First-principles data

formula; case; theory; remark; s-projected atomic spin population (PAW sphere) [electrons]; p-electron spin moment of the atom within its PAW sphere [electrons]; atomic d spin population ρd within the PAW radius [electrons]
low-density amorphous InGaZnO₄ (4.75 g/cm³); "Zn atom (neighbours O at 1.85, 1.85 and 2.09 Å; H at 1.68 Å; nearest metal Ga at 3.10 Å; 1.68 Å from the defect) at interstitial H (charge 0; as H on metal; nearest metals Zn at 1.7 Å, Ga at 2.0 Å, Zn at 3.3 Å, Zn at 3.7 Å and In at 3.7 Å)"; r2SCAN meta-GGA; "a learned potential made the glass; the structure isn't a minimum in HSE06; this form is never the stable one in HSE06"; -0.016; 0.007; 0.101